Calculated properties

HSE06 hybrid DFT run on diamond cubic Si, vanadium in an interstitial position, charge +1, spin 2, about D2d symmetry, nucleus: V with 10 Si at 2.47 to 2.75 Å, part of the defect and with the most spin (remark: transition-metal guests' couplings missed their lab check; the ground state is unsure; the orbital term is left out, and may be large) finished: isotropic ⁵¹V hyperfine coupling a = -56.7 MHz, axial ⁵¹V hyperfine coupling b (A∥ = a + 2b) = -12.9 MHz
r2SCAN on HSE06 geometries run on α-quartz SiO₂ (P3₂21), vanadium-on-Si substitution, charge -1, spin 1, about C2 symmetry, nucleus: V with 4 O at 1.86 Å, part of the defect and with the most spin (remark: transition-metal guests' couplings missed their lab check; the orbital term is left out, and may be large) finished: isotropic ⁵¹V hyperfine coupling a = -95.5 MHz, axial ⁵¹V hyperfine coupling b (A∥ = a + 2b) = 1.10 MHz
r2SCAN on HSE06 geometries run on InGaZnO₄ (P2/m), vanadium-on-Ga substitution, Ga and Zn ordered in rows, charge +1, spin 1/2, about Cs symmetry, nucleus: V with 5 O at 1.71 to 2.12 Å, part of the defect and with the most spin (remark: transition-metal guests' couplings missed their lab check; the orbital term is left out, and may be large) finished: isotropic ⁵¹V hyperfine coupling a = -92.1 MHz, axial ⁵¹V hyperfine coupling b (A∥ = a + 2b) = -102 MHz